With PBEsol, we obtain for sulfur on the nitrogen site in ordered Sc1.5Al0.5N (No. 194) (1 of 16 replaced) a substitution energy E_sub of 1.3 eV.

Calculations on a neutral gold-on-silver antisite defect in gold silver antimonide Au5AgSb (No. 123) (28-atom host supercell) with r²SCAN yield an average DOS within approximately ±0.4 eV of the Fermi level of 0.349 states/eV per atom.